Computed values

Within LAK + Landauer transport, 3.2 N atoms/nm² at the interface between CsCl-type RuAl(110) and CsCl-type RuAl(110) (listed from the bottom up, close-packed rows parallel) (remark: the same calculation in r2SCAN missed its lab check on sharp joins of pure metals; an idealized interface; a lower structure may exist) is found to have a specific resistance of 0.466 fΩ m², a mean electron reflection probability of 38.7 % and a Landauer conductance per unit area of 0.8308 ×10¹⁵ S/m².
Within LAK + Landauer transport, the Σ3 (55-7)/(-1-13)[1-10] asymmetric tilt grain boundary in fcc Ir (remark: the same calculation in r2SCAN missed its lab check) is found to have a specific resistance of 0.527 fΩ m², a 1 − T̄ for electrons incident from the (55-7) grain (T̄ = mean transmission probability) of 49.2 %, a 1 − T̄ for electrons incident from the (-1-13) grain (T̄ = mean transmission probability) of 52.0 % and a Landauer conductance per unit area of 0.9599 ×10¹⁵ S/m².
Within PBEsol + Landauer transport, a junction of two Cu3Au-type Al3Sc(111) electrodes separated by a layer of N with an areal density of 8.1 atoms nm⁻² (listed from the bottom up, close-packed rows parallel, the two leads aligned) (remark: the same calculation in r2SCAN missed its lab check on sharp joins of pure metals; an idealized interface; a lower structure may exist) is found to have a specific resistance of 2.35 fΩ m², a mean electron reflection probability of 55.9 % and a Landauer conductance per unit area of 0.2385 ×10¹⁵ S/m².
Within r2SCAN + Landauer transport, 3.5 N atoms/nm² at the interface between MnP-type NiSi(010) and MnP-type NiSi(010) (listed from the bottom up, close-packed rows parallel) (remark: this method missed its lab check on sharp joins of pure metals; an idealized interface) is found to have a specific resistance of 1.31 fΩ m², a mean electron reflection probability of 42.1 % and a Landauer conductance per unit area of 0.3226 ×10¹⁵ S/m².
the Σ5 (310)[001] symmetric tilt grain boundary in CsCl-type IrAl was studied in r2SCAN + Landauer transport (remark: this method missed its lab check on pure metals' clean boundaries; may not be converged), where its specific resistance equals 5.28 fΩ m², its mean electron reflection probability equals 62.5 % and its Landauer conductance per unit area equals 0.1184 ×10¹⁵ S/m².
Within r2SCAN + Landauer transport, the (21-32) boundary between twin-related grains of close-packed hexagonal Ti (remark: this method missed its lab check) is found to have a specific resistance of 2.71 fΩ m², a mean electron reflection probability of 62.3 % and a Landauer conductance per unit area of 0.2300 ×10¹⁵ S/m².
the W/O/W sandwich with bcc (110) leads and an O coverage of 28.2 atoms/nm² (listed from the bottom up, close-packed rows parallel) was studied in PBEsol with spin–orbit coupling + Landauer transport (remark: the same calculation in r2SCAN missed its lab check on sharp joins of pure metals; an idealized interface; a lower structure may exist), where its specific resistance equals 100 fΩ m², its mean electron reflection probability equals 98.7 % and its Landauer conductance per unit area equals 0.009836 ×10¹⁵ S/m².
Within r2SCAN + Landauer transport, the Al-rich antiphase boundary on (1 0 0) with displacement vector 1/2[1 -1 0] in L12 Al3Lu (remark: this method missed its lab check on pure metals' clean boundaries) is found to have a specific resistance of 1.54 fΩ m², a mean electron reflection probability of 47.0 % and a Landauer conductance per unit area of 0.3048 ×10¹⁵ S/m².
the Σ13 (510)[001] symmetric tilt grain boundary in fcc Al was studied in r2SCAN + Landauer transport (remark: this method missed its lab check), where its specific resistance equals 0.302 fΩ m², its mean electron reflection probability equals 30.6 % and its Landauer conductance per unit area equals 1.013 ×10¹⁵ S/m².
Within r2SCAN + Landauer transport, the fcc Cu/fcc Rh (111) interface (the lowest in energy of 3 small samples, listed from the bottom up, matched at 13:12 surface cells, strained by up to 1.1%, each crystal's close-packed rows turned from the last one's by 16°, with about 25% of the atoms exchanged at random between the two interfacial planes) (remark: this method missed its lab check on sharp joins of pure metals; the mixing is imposed, and needn't be stable; it has moments that may be an artifact) is found to have a specific resistance of 0.648 fΩ m², an average probability that an electron coming from the lower Cu is reflected of 31.9 %, an average electron reflection coefficient, incident from the top Rh of 66.3 % and a Landauer conductance per unit area of 0.7578 ×10¹⁵ S/m².
Within PBEsol + Landauer transport, the asymmetric 14.6° tilt grain boundary about [0001], (5 -9 4 0)/(1 -3 2 0) in hcp Ru (remark: the same calculation in r2SCAN missed its lab check) is found to have a specific resistance of 0.451 fΩ m², a 1 − T̄ for electrons incident from the (5 -9 4 0) grain (T̄ = mean transmission probability) of 39.0 %, a 1 − T̄ for electrons incident from the (1 -3 2 0) grain (T̄ = mean transmission probability) of 40.2 % and a Landauer conductance per unit area of 0.8784 ×10¹⁵ S/m².
Within PBEsol + Landauer transport, the asymmetric 45.0° tilt grain boundary about [110], (-2 2 7)/(-5 5 3) in bcc Mo (remark: the same calculation in r2SCAN missed its lab check) is found to have a specific resistance of 1.02 fΩ m², a 1 − T̄ for electrons incident from the (-2 2 7) grain (T̄ = mean transmission probability) of 56.4 %, a 1 − T̄ for electrons incident from the (-5 5 3) grain (T̄ = mean transmission probability) of 56.1 % and a Landauer conductance per unit area of 0.5496 ×10¹⁵ S/m².
the (0 0 1)/(-2 2 1) asymmetric tilt grain boundary with a 70.5° misorientation about [110] in fcc Cu was studied in LAK + Landauer transport (remark: the same calculation in r2SCAN missed its lab check; a lower structure may exist), where its specific resistance equals 0.125 fΩ m², its 1 − T̄ for electrons incident from the (0 0 1) grain (T̄ = mean transmission probability) equals 11.3 %, its 1 − T̄ for electrons incident from the (-2 2 1) grain (T̄ = mean transmission probability) equals 13.3 % and its Landauer conductance per unit area equals 0.9830 ×10¹⁵ S/m².
the Σ7 (21-30)[0001] symmetric tilt grain boundary in AlB2-type TiB2 was studied in r2SCAN + Landauer transport (remark: this method missed its lab check on pure metals' clean boundaries), where its specific resistance equals 2.44 fΩ m², its mean electron reflection probability equals 46.0 % and its Landauer conductance per unit area equals 0.1887 ×10¹⁵ S/m².
the Σ9 CSL boundary in fcc Rh (asymmetric tilt, (111)/(-1-15) planes, [1-10] axis) was studied in r2SCAN + Landauer transport (remark: this method missed its lab check), where its specific resistance equals 0.349 fΩ m², its 1 − T̄ for electrons incident from the (111) grain (T̄ = mean transmission probability) equals 42.5 %, its 1 − T̄ for electrons incident from the (-1-15) grain (T̄ = mean transmission probability) equals 46.4 % and its Landauer conductance per unit area equals 1.272 ×10¹⁵ S/m².
the Σ3 (111)[1-10] symmetric tilt grain boundary in bcc Nb was studied in PBEsol + Landauer transport (remark: the same calculation in r2SCAN missed its lab check; a lower structure of the clean boundary exists), where its specific resistance equals 0.424 fΩ m², its mean electron reflection probability equals 44.6 % and its Landauer conductance per unit area equals 1.051 ×10¹⁵ S/m².
the Σ3 (11-1)/(-1-15)[1-10] asymmetric tilt grain boundary in fcc Au was studied in PBEsol with spin–orbit coupling + Landauer transport (remark: the same calculation in r2SCAN missed its lab check; a lower structure may exist), where its specific resistance equals 0.273 fΩ m², its 1 − T̄ for electrons incident from the (11-1) grain (T̄ = mean transmission probability) equals 17.2 %, its 1 − T̄ for electrons incident from the (-1-15) grain (T̄ = mean transmission probability) equals 20.8 % and its Landauer conductance per unit area equals 0.6949 ×10¹⁵ S/m².
Cu substituting for Al at the asymmetric 31° grain boundary (-5 -3 4)/(-3 2 1) in θ-CuAl2 (lowest arrangement found, 3.63 antisite atoms per nm²) was studied in r2SCAN + Landauer transport (remark: this method missed its lab check on pure metals' clean boundaries), where its specific resistance equals 1.12 fΩ m², its 1 − T̄ for electrons incident from the (-5 -3 4) grain (T̄ = mean transmission probability) equals 52.3 %, its 1 − T̄ for electrons incident from the (-3 2 1) grain (T̄ = mean transmission probability) equals 50.8 % and its Landauer conductance per unit area equals 0.4590 ×10¹⁵ S/m².
the Ta-terminated rock-salt TaN(111) / MnP-type NiSi(010) junction (listed from the bottom up, matched at 10:3 surface cells, strained by up to 1.7%, each crystal's close-packed rows turned from the last one's by 7°) was studied in PBEsol + Landauer transport (remark: the same calculation in r2SCAN missed its lab check on sharp joins of pure metals; an idealized interface; may not be converged; a lower structure may exist), where its specific resistance equals 2.24 fΩ m², its mean electron reflectivity (incidence from the lower TaN) equals 82.6 %, its average reflection probability of electrons arriving from the overlying NiSi equals 47.8 % and its Landauer conductance per unit area equals 0.2915 ×10¹⁵ S/m².
the Σ9 (221)[1-10] symmetric tilt grain boundary in bcc Ta was studied in LAK + Landauer transport (remark: the same calculation in r2SCAN missed its lab check), where its specific resistance equals 1.18 fΩ m², its mean electron reflection probability equals 65.9 % and its Landauer conductance per unit area equals 0.5575 ×10¹⁵ S/m².
the a fault with a vector of about [0.56 -0.63 0.5], which began as the Al-rich antiphase boundary on (2 1 0) with displacement vector 1/2[1 -1 1] in CsCl-type NiAl was studied in LAK + Landauer transport (remark: the same calculation in r2SCAN missed its lab check on pure metals' clean boundaries; it slid to another displacement vector as it relaxed), where its specific resistance equals 0.219 fΩ m², its mean electron reflection probability equals 18.2 % and its Landauer conductance per unit area equals 0.8296 ×10¹⁵ S/m².
the fcc Cu/fcc Ir (001) interface (listed from the bottom up, matched at 10:9 surface cells, strained by up to 1%, each crystal's close-packed rows turned from the last one's by 18°) was studied in LAK + Landauer transport (remark: the same calculation in r2SCAN missed its lab check; an idealized interface), where its specific resistance equals 0.862 fΩ m², its average probability that an electron coming from the lower Cu is reflected equals 41.5 %, its average electron reflection coefficient, incident from the top Ir equals 68.7 % and its Landauer conductance per unit area equals 0.6394 ×10¹⁵ S/m².
the Σ5 (001) twist grain boundary in C11b MoSi2 was studied in LAK + Landauer transport (remark: the same calculation in r2SCAN missed its lab check on pure metals' clean boundaries; sensitive to the cell, as the crystal has few channels), where its specific resistance equals 57.2 fΩ m², its mean electron reflection probability equals 85.5 % and its Landauer conductance per unit area equals 0.01495 ×10¹⁵ S/m².
the L12 Al3Sc(111) / about 10 Å of melt-quenched TiN / L12 Al3Sc(111) junction (the lowest in energy of 3 small samples, listed from the bottom up, close-packed rows parallel, the two leads twinned) was studied in PBEsol + Landauer transport (remark: the same calculation in r2SCAN missed its lab check on sharp joins of pure metals; a learned potential made the glass; the film has reacted with the leads; its magnetic state is unsure), where its specific resistance equals 5.16 fΩ m², its mean electron reflection probability equals 73.6 % and its Landauer conductance per unit area equals 0.1426 ×10¹⁵ S/m².
the Σ3 (112)[1-10] symmetric tilt grain boundary in rock-salt TaC was studied in LAK + Landauer transport (remark: the same calculation in r2SCAN missed its lab check on pure metals' clean boundaries), where its specific resistance equals 1.53 fΩ m², its mean electron reflection probability equals 63.1 % and its Landauer conductance per unit area equals 0.4114 ×10¹⁵ S/m².
the (40-45) twin boundary in WC-type TaN was studied in PBEsol + Landauer transport (remark: the same calculation in r2SCAN missed its lab check on pure metals' clean boundaries; a lower structure may exist; sensitive to the cell, as the crystal has few channels), where its specific resistance equals 56.4 fΩ m², its mean electron reflection probability equals 68.8 % and its Landauer conductance per unit area equals 0.01219 ×10¹⁵ S/m².
Within PBEsol + Landauer transport, the Al-terminated θ-CuAl2(110) / one sheet of h-BN / Al-terminated θ-CuAl2(110) junction (listed from the bottom up, matched at 1:4:1 surface cells, strained by up to 2.2%, each crystal's close-packed rows turned from the last one's by 28° then 28°, taking the sheet's zigzag rows) (remark: the same calculation in r2SCAN missed its lab check on sharp joins of pure metals; an idealized interface; may not be converged) is found to have a specific resistance of 32.0 fΩ m², a mean electron reflection probability of 96.8 % and a Landauer conductance per unit area of 0.03021 ×10¹⁵ S/m².
the fcc Rh(111) / 1 atomic plane of bcc Ta(110) / fcc Rh(111) junction (listed from the bottom up, matched at 11:9:11 surface cells, strained by up to 0.4%, each crystal's close-packed rows turned from the last one's by 5° then 5°, the two leads twinned) was studied in r2SCAN + Landauer transport (remark: this method missed its lab check on sharp joins of pure metals; an idealized interface; it has moments that may be an artifact), where its specific resistance equals 1.01 fΩ m², its mean electron reflection probability equals 69.0 % and its Landauer conductance per unit area equals 0.6826 ×10¹⁵ S/m².
Within PBEsol with spin–orbit coupling + Landauer transport, the bcc Mo(110)/fcc Ir(111) interface (the lowest in energy of 3 small samples, listed from the bottom up, matched at 14:15 surface cells, strained by up to 1.1%, each crystal's close-packed rows turned from the last one's by 11°, with about 50% of the atoms exchanged at random between the two interfacial planes) (remark: the same calculation in r2SCAN missed its lab check on sharp joins of pure metals; the mixing is imposed, and needn't be stable) is found to have a specific resistance of 1.15 fΩ m², an average probability that an electron coming from the lower Mo is reflected of 54.4 %, an average electron reflection coefficient, incident from the top Ir of 70.0 % and a Landauer conductance per unit area of 0.5399 ×10¹⁵ S/m².
the contact between (111)-oriented fcc Cu and (100)-oriented ThSi2-type LaSi2 (listed from the bottom up, matched at 22:2 surface cells, strained by up to 2.5%, each crystal's close-packed rows turned from the last one's by 12°) was studied in PBEsol + Landauer transport (remark: the same calculation in r2SCAN missed its lab check on sharp joins of pure metals; an idealized interface), where its specific resistance equals 1.42 fΩ m², its average probability that an electron coming from the lower Cu is reflected equals 68.4 %, its average reflection probability of electrons arriving from the overlying LaSi2 equals 31.5 % and its Landauer conductance per unit area equals 0.3526 ×10¹⁵ S/m².
the Σ11 (113)[1-10] symmetric tilt grain boundary in fluorite NiSi2 was studied in PBEsol + Landauer transport (remark: the same calculation in r2SCAN missed its lab check on pure metals' clean boundaries), where its specific resistance equals 2.40 fΩ m², its mean electron reflection probability equals 58.2 % and its Landauer conductance per unit area equals 0.2423 ×10¹⁵ S/m².
the (10-11) boundary between twin-related grains of WC-type MoP was studied in LAK + Landauer transport (remark: the same calculation in r2SCAN missed its lab check on pure metals' clean boundaries), where its specific resistance equals 1.54 fΩ m², its mean electron reflection probability equals 50.7 % and its Landauer conductance per unit area equals 0.3298 ×10¹⁵ S/m².